At the r2SCAN+rVV10 level, GaN(0001), with OH on three in four of the top Ga atoms and H2O on the rest, after adsorbing 7.6 HF per nm² (1.05 nm² cell) (remark: a rebuilt layer, which a real surface needn't reach; from a provisional projection; the polar slab has an unscreened field; the starting surface has a lower form) shows a mean ICOHP of the intact Ga–N back bonds before modification, for surface Ga bonded to 1 F of the added atoms of -5.61 eV and a ⟨ICOHP⟩ of intact Ga–N backbonds, after modification, surface Ga with 1 added F of -5.63 eV.
According to r2SCAN+rVV10, Cl adsorbed on clean AlN(10-10), coverage 8.6 nm⁻² (0.93 nm² supercell) (remark: a rebuilt layer, which a real surface needn't reach; from a provisional projection) has a mean ICOHP of the intact Al–N back bonds before modification, for surface Al bonded to 1 Cl of the added atoms of -6.07 eV and a ⟨ICOHP⟩ of intact Al–N backbonds, after modification, surface Al with 1 added Cl of -5.48 eV.
According to r2SCAN+rVV10, initially clean cubic TaN(100) after adsorption of 20.8 O atoms per nm² (0.77 nm² supercell) (remark: a rebuilt layer, which a real surface needn't reach; from a provisional projection; r2SCAN+rVV10's magnetism here may be an artefact; the slab may be too thin; the starting surface has a lower form) has an average ICOHP of the intact Ta–N back bonds before surface modification (lifted surface Ta bonded to 1 added O) of -3.29 eV and an ICOHP on the modified surface averaged over the intact backbonds to N neighbors of a raised surface Ta bearing 1 added O of -4.53 eV.